Computed values

Q: What does optB88-vdW//r²SCAN+rVV10 give for tricarbonyl(trimethylenemethane)ruthenium adsorbed on a full inhibitor layer of 2,2,6,6-tetramethyl-3,5-heptanedione (enol) (bound by Hthd + OH* → C11H19O2* + H2O; 1.4 per nm²) on OH-terminated amorphous SiO₂ (4.1 OH nm⁻²) (1.45 nm² cell) (remark: not checked against measurements; one patch of a glass that a learned potential made; the reference layer relaxed to a lower form; the slab has a lower form)?
A: The molecular adsorption energy (negative if bound) is -0.75 eV.